{"formula": "monoclinic NdH2O2Cl", "sg": "P21/m, no. 11", "xc": "HSE06", "magnetic moment [μB per atom]": 0.50}
{"formula": "hexagonal CrPd3Cu3", "sg": "P63/m, no. 176", "xc": "HSE06", "remark": "not the ground state", "magnetic moment [μB per atom]": 0.62}
{"formula": "orthorhombic Mg8Pd2Sn3(1 0 0) surface", "sg": "Cmmm, no. 65", "case": "slab thickness = 4.3 Å", "xc": "HSE06", "calculated band gap [eV]": 0.00}
{"formula": "orthorhombic Tl2LiAgI2Cl2", "sg": "Pmm2, no. 25", "xc": "MACE-MPA-0 (machine-learned potential)", "volume [Å³ per atom]": 33.4}